HSE03 gives the vanadium ruthenium germanide V5RuGe2 (P-4m2, #115) (-1.6% uniaxial strain along [100]) a calculated band gap of 0.00 eV.

r2SCAN predicts that ZrHfCu (P4/nmm) has a lattice constant a of 3.181 Å, a lattice constant c of 11.19 Å, a density of 9.776 g/cm³, a mean distance to the nearest neighbour of 2.827 Å and a shortest distance from Cu to another atom of 2.798 Å.

PBEsol predicts that the indium bismuth sulfide InBiS2 (R-3m, #166) has a formation energy of -0.44 eV/atom.

r2SCAN predicts that the lead tin mercury telluride Pb2Sn3HgTe6 (C2/m, #12) (-1.6% uniaxial strain along [010]) has a volume of 32.4 Å³/atom.